In4GeSe4 [Pa-3]
functional: r2SCAN+rVV10
bulk modulus: 33 GPa

Mg₈Ca [I4/mmm]
functional: DFT (r2SCAN)
volume: 24.4 Å³/atom

monoclinic lanthanum orthotantalate [P2₁/c]
functional: hybrid DFT (HSE06)
energy of formation: -3.36 eV/atom

CuCaGe [P6̄m2], (0001) slab
functional: DFT (r2SCAN)
surface energy: 1.05 J/m2

CrGaMgO₄ [P4₁22]
functional: r2SCAN+U
energy of formation: -2.56 eV/atom

KSbP₂S₆ [P2₁], gap: HSE06
functional: the Bethe-Salpeter equation (on r2SCAN's bands)
binding energy of the lowest singlet exciton by the Bethe-Salpeter equation: 0.372 eV
separation of the lowest singlet from the first that isn't dark: 0.000 meV
height of the lowest singlet exciton above the lowest triplet: 132.3 meV

zinc orthosilicate-III, (2 1 0) slab
functional: r2SCAN+rVV10
surface energy: 0.97 J/m2

Nb₃SbTe₃ [P6₃/m]
functional: r2SCAN+rVV10
energy of formation: -0.50 eV/atom

BiSn₂Na₂ [Cmmm]
functional: r2SCAN+rVV10
volume: 26.9 Å³/atom

Ba₉Nb₂OCN₁₀ [P1̄]
functional: perturbation theory (r2SCAN)
electronic permittivity, as AMSET was given it: 5.4

La5Hg2 [C2/c]
functional: DFT (r2SCAN)
volume: 32.6 Å³/atom

AlNb₄C₂ [P6₃/mmc], wavelength: 633, thickness: 10
functional: DFT (r2SCAN)
least plasma energy over polarisations: 1.30 eV
ratio of the second-greatest to the greatest of the three principal plasma energies: 1
reflectance at 633 nm: 54 %
plasmonic quality −ε1/ε2 at 633 nm: 0.00
lightness L*: 77
redness a*: -1

B8 aluminum monophosphide
functional: G0W0 from r2SCAN
lifetime of electrons at 2 eV by G0W0: 13.7 fs
inelastic mean free path of electrons at 2 eV by G0W0: 11.2 nm
inelastic mean free path of electrons at 5 eV by G0W0: 4.1 nm
lifetime of holes at 2 eV by G0W0: 6.4 fs
inelastic mean free path of holes at 2 eV by G0W0: 5.9 nm

NbCrSr₂O₆ [P6₃/mmc], (112̄2) slab
functional: r2SCAN+U
remark: may be polar
surface energy: 1.49 J/m2

AlHf₂Si [Amm2], (1 1 1) slab
functional: DFT (r2SCAN)
surface energy: 1.82 J/m2

Ba₅OS₄ [I4]
functional: BSE on r2SCAN
linear dichroism of the S K edge: 0.03 Mb
depth of the S K edge's first peak under the conduction band by the Bethe-Salpeter equation: -2.2 eV